Simulation summary

Task: estimate the BKS (force field) result for rutile-type silicon(IV) oxide.
Answer: ΔE relative to P43212 -107.5 meV/atom